formula & space group & method & remark & HfZrCl8–HfZrBr8 mixing energy (P2 endmembers as reference) [meV per atom] \\
\hline
monoclinic ordered Hf0.5Zr0.5Br2Cl2 & P2 & rVV10 & doubtful: it includes the strain energy of another functional's geometry & 0.630 \\